Calculated properties

Within RPBE, H diffusion along the (11-21)[1-100] symmetric tilt grain boundary in hcp Ti (remark: the same calculation in r2SCAN missed its lab check) is found to have a segregation energy from the energetically most favorable site in bulk titanium (negative if exothermic) of 0.50 eV.